Calculated properties

According to r2SCAN+rVV10, allochalcoselite (PbCu₆O₈Se₂Cl₅) has an enthalpy of formation of -0.9 eV per atom.
At the r2SCAN level, Sc₄Ir₃Pd intermetallic in P4/mmm shows an imaginary part of the interband dielectric function at 3 eV of 6.6 and an imaginary part of the interband dielectric function at 5 eV of 16.
According to r2SCAN, the calcium palladium oxide Ca₂PdO₄ in Pbam has an elastic constant C11 of 195 GPa, an elastic constant C12 of 101 GPa, an elastic constant C13 of 53.1 GPa, an elastic constant C22 of 186 GPa, an elastic constant C23 of 85.5 GPa and an elastic constant C33 of 277 GPa.
At the r2SCAN level, Zr2VPd4As4 in Pm shows a net spin moment of 0.0 Bohr magnetons per atom.
According to r2SCAN, the uranium cobalt boride UCo₄B₄ in P4₂/nmc has a R at λ = 450 nm of 51 %, a R at λ = 550 nm of 54 %, a R at λ = 633 nm of 57 % and a R at λ = 650 nm of 57 %.
At the r2SCAN level, the hafnium silicide Hf₂Si in P6̄2m shows a D(E_F) of 0.34 per eV per atom.
At the r2SCAN level, KH₂PO₄ in P1̄ shows a band-gap shift per unit pressure of 157 meV/GPa, a theoretical band gap volume deformation potential of -4.25 eV, a theoretical dE_g^dir/d ln V of -4.29 eV and a bulk modulus of 27.1 GPa. In the lab, KH2PO4 (tetragonal, I-42d) shows a bulk modulus of 27 GPa (298 K, Reuss value from single-crystal elastic constants).
At the r2SCAN+rVV10 level, C10H12IN3 in P-1 shows an enthalpy of formation of 0.0 eV per atom.
At the HSE06 level, RbCs₂Sb₂Br₉ in P3̄m1 shows a theoretical minimum direct band gap of 2.38 eV, a theoretical band gap with SOC of 2.26 eV and a theoretical minimum direct band gap with spin-orbit coupling of 2.27 eV.
According to r2SCAN, Zr₆P₂N in C2/m has an elastic constant C11 of 203 GPa, an elastic constant C12 of 107 GPa, an elastic constant C13 of 102 GPa, an elastic constant C22 of 256 GPa, an elastic constant C23 of 105 GPa and an elastic constant C33 of 247 GPa.
At the r2SCAN+U level, NiMgSi₂O₆ in C2/c shows an a-axis hole mass m_h,a of 4.1 m_e, an effective hole mass along the ab-plane normal of 16 m_e and a hole effective mass along the b axis of 20 m_e.
According to r2SCAN, AuHf₄PN₂ in P6̄m2 has an imaginary part of the interband dielectric function at 0.5 eV of 47, an imaginary part of the interband dielectric function at 0.75 eV of 39, an imaginary part of the interband dielectric function at 1 eV of 39, an imaginary part of the interband dielectric function at 1.25 eV of 31, an imaginary part of the interband dielectric function at 1.5 eV of 30 and an imaginary part of the interband dielectric function at 2 eV of 20.
At the r2SCAN level, the cobalt gold sulfide Co₅AuS₈ in F4̄3m shows a D(E_F) of 0.29 per eV per atom.
At the r2SCAN level, HfTiZn₂ intermetallic in P4/mmm shows a plasma frequency ω_p of 2.19 eV, an RMS Fermi velocity of 3.57 ×10⁵ m/s, a product of electrical resistivity ρ and carrier mean free path λ of 38.2 ×10⁻¹⁶ Ω m², a minimum plasma frequency of 2.15 eV, a maximum Drude plasma frequency of 2.22 eV and a ρλ product along the best axis of 37.9 ×10⁻¹⁶ Ω m².
At the r2SCAN level, Sc₃Zr intermetallic in P6₃/mmc shows a Sc 3d projected DOS at the Fermi level (states/eV per Sc atom) of 0.92 and a Zr 4d projected DOS at the Fermi level (states/eV per Zr atom) of 1.26.
At the r2SCAN level, the copper sulfide Cu₃S₂ in R32 shows a spontaneous magnetization of 0.13 T and a spin polarization at the Fermi level of -44 %.
According to r2SCAN, HfNbP in Pnma has a mean imaginary part of the interband dielectric function from 800 to 2500 nm of 34.
According to r2SCAN+U, the lanthanum manganese scandium oxide LaMn₃Sc₄O₁₂ in Im3̄ has a Sc quadrupolar asymmetry parameter η_Q of 0.00, a Sc quadrupolar coupling magnitude of 1.82 MHz, a highest NQR transition frequency for Sc of 0.390 MHz, an electric field gradient (EFG) V_zz at oxygen nuclei of 4.40 ×10²¹ V/m², an O quadrupolar asymmetry parameter η_Q of 0.01 and an O quadrupolar coupling magnitude of 2.72 MHz.
According to r2SCAN, La2MgCo in P4/mmm has a ρ × λ (worst axis) of 26.4 ×10⁻¹⁶ Ω m² and a charge-current spin polarization P_j of 10 %.
At the r2SCAN+U level, the vanadium oxide V₃O₅ in P1̄ shows an elastic constant C44 of 88.6 GPa, an elastic constant C55 of 92.9 GPa, an elastic constant C66 of 94.4 GPa, an elastic constant C14 of 5.7 GPa, an elastic constant C15 of 2.1 GPa and an elastic constant C16 of 1.0 GPa.
At the r2SCAN level, Hf₈C₄N₃ in C2/m shows an optical absorption per unit volume of a small spherical particle in water between 400 and 700 nm of 21 μm²/μm³ and an optical absorption per unit volume of a small spherical particle in water between 700 and 1350 nm of 7.5 μm²/μm³.
At the r2SCAN level, ZrV2Ga4 in I4/mmm (remark: With all its spins parallel, the crystal lies 106 meV per spin above this order in r2SCAN, which is far less than in the model. So its spins don't follow the model, and none of these values can be relied on) shows a site-averaged V spin moment (incl. induced contributions) of 0.94 Bohr magnetons.
According to r2SCAN, Ni₃Ir intermetallic in Imm2 has a nickel 3d occupation number per atom of 8.8, an occupied Ni 3d band center relative to the Fermi level of -2.22 eV, an iridium 5d occupation number per atom of 8.0 and an occupied Ir 5d band center relative to the Fermi level of -3.83 eV.
At the r2SCAN level, Sc₄ZnGa₃ intermetallic in Pmm2 shows a net spin moment of 0.2 Bohr magnetons per atom.
According to r2SCAN, RbErSeO₃Cl₂ in P2₁/c has a bulk elastic modulus of 30 GPa.
According to r2SCAN, the barium lanthanum gallium oxide BaLaGaO₄ in P2₁/m (remark: elastically unstable) has an elastic constant C11 of 125 GPa, an elastic constant C12 of 30.3 GPa, an elastic constant C13 of 52.3 GPa, an elastic constant C22 of 79.8 GPa, an elastic constant C23 of 34.3 GPa and an elastic constant C33 of 152 GPa.
According to r2SCAN+rVV10, the calcium bismuth oxide Ca₇Bi₃O₂ in Cmmm has an electric field gradient (EFG) V_zz at oxygen nuclei of 1.41 ×10²¹ V/m², an O quadrupolar asymmetry parameter η_Q of 0.94, an O quadrupolar coupling magnitude of 0.875 MHz and a highest NQR transition frequency for O of 0.234 MHz.
According to r2SCAN, BaMgRhAl2 in P4/mmm has a Ba 5d projected DOS at the Fermi level (states/eV per Ba atom) of 0.84, a Rh 4d projected DOS at the Fermi level (states/eV per Rh atom) of 0.30 and an Al 3p projected DOS at the Fermi level (states/eV per Al atom) of 0.24.
According to r2SCAN+rVV10, the sodium silver osmium chloride NaAg₂OsCl₈ in P2/m has a plasma frequency ω_p of 0.49 eV, an RMS Fermi velocity of 1.16 ×10⁵ m/s, a product of electrical resistivity ρ and carrier mean free path λ of 257 ×10⁻¹⁶ Ω m², a minimum plasma frequency of 0.36 eV, a maximum Drude plasma frequency of 0.58 eV and a ρλ product along the best axis of 193 ×10⁻¹⁶ Ω m².
According to r2SCAN+U, Cu₃Ag₅HP₄O₁₆ in C2/c has a net spin moment of 0.0 Bohr magnetons per atom.
According to r2SCAN+U, Ba2CuUO6 in I4/m has a Cu-site μ_spin magnitude (incl. SOC) of 0.68 Bohr magnetons.
At the r2SCAN shifted to the HSE06 gap level, CaSbF5 in Pbcm shows a direct absorption edge (α = 1 μm⁻¹) of 6.29 eV, a theoretical excess of the optical onset over the energy gap of 0.14 eV, a direct absorption edge (α = 10 μm⁻¹) of 6.49 eV, a coefficient of direct absorption for 589 nm light of 0.00 per μm and an ideal solar conversion efficiency of a 0.5 micron thick PV cell without phonon-assisted absorption of 0.0 %.